Calculated properties

AuGaCl4 (C2/m) | GW (G0W0@PBEsol) | calculated E_gap: 2.57 eV